At the r²SCAN ΔSCF on r²SCAN+rVV10 geometries level, a C atom (in C16H40N4Ta; bonded to 2 H, N and C; one of 6 alike) of reacted Ta(NtBu)(NEt2)3 (turned into C16H40N4Ta (with H from the slab, on O)) on HfO2(-111) (monoclinic, hydroxylated, 2.3 terminal OH nm⁻² + 2.3 bridging OH nm⁻²) (adsorbate coverage of 0.57 per nm²) (remark: its lab check passed, but had no case like this; other products may be lower) shows a core-level C 1s binding energy (from the vacuum level of the adsorbate-free surface, calibrated to one measured line) of 290.34 eV.